Calculated properties

[r2SCAN on r2SCAN+rVV10 geometries] a free-standing (101) film of 2 cation layers cut from tetragonal (P42/nmc) HfO2, indexed on a 3.6 × 3.6 × 5.2 Å cell, with 4 × (O replaced by 2 F) on each face per 45 Å² cell (remark: not checked against measurements): energy of the uncleaved crystal above the bulk monoclinic phase (space group P21/c) = 147.5 meV per cation
[LDA on r2SCAN+rVV10 geometries] slab model of the orthorhombic Pca21 ZrO2 (101) surface (free-standing, 8 cation layers), polar axis c, 1×2 cell, with 3 × (OH⁻ added on the positive face and H⁺ added on the negative face) per 74 Å² cell (remark: not checked against measurements): energy of the uncleaved crystal above the bulk monoclinic phase (space group P21/c) = 40.1 meV per cation